r²SCAN predicts that Zn₃Pt₂Y₃ (P-62m, No. 189) has a ħω_p (intraband, unscreened) of 3.80 eV, a lowest of the three principal unscreened plasma energies of 3.16 eV, a lowest volume plasmon energy Ep of 13.32 eV, a −ε1/ε2 at 633 nm of 0.52, an absorptance averaged over the solar spectrum in the opaque limit of 35 % and a T_lum (film thickness 10 nm) of 30 %.
r2SCAN+rVV10 gives C5H10 (P21/c) a first-order pressure coefficient of the electronic gap of 218 meV/GPa, a calculated hydrostatic deformation potential of the gap (dE_g/dlnV) of -2.16 eV, a calculated aV (lowest direct gap) of -2.66 eV and a K of 9.9 GPa.
r²SCAN predicts that Ga₅Ag₇Ca (Imm2, No. 44) has a worst-axis ρ0λ of 26.6 ×10⁻¹⁶ Ω m².
r²SCAN gives AlNbB₃ (Cmcm, No. 63) a calculated energy gap of 0.0 eV.
r²SCAN predicts that ZnPt₄La₂As₃ (P-4m2, No. 115) has a number of 3d electrons per zinc atom in filled states of 10, a normalized first moment of the occupied Zn 3d projected density of states about EF of -7.59 eV, a number of 4s electrons per arsenic atom in filled states of 1.6, a normalized first moment of the occupied As 4s projected density of states about EF of -12.05 eV, a number of 4p electrons per arsenic atom in filled states of 3.6 and a normalized first moment of the occupied As 4p projected density of states about EF of -4.52 eV.
r²SCAN gives Ni₄SrSi₄ (P4₂/nmc, No. 137) a worst-axis ρ0λ of 24.5 ×10⁻¹⁶ Ω m².
r2SCAN+U predicts that NaSr3MoO6 (C2/c) has a mean atomic spin moment of molybdenum including its induced spin density of 1 Bohr magnetons.
r²SCAN gives ordered LaRh₂Sb₁.₅As₀.₅ (P-4m2, No. 115) an avg. Bader charge (La) of 1.59 e, an avg. Bader charge (Rh) of -0.73 e, an avg. Bader charge (Sb) of 0.02 e and an avg. Bader charge (As) of -0.33 e.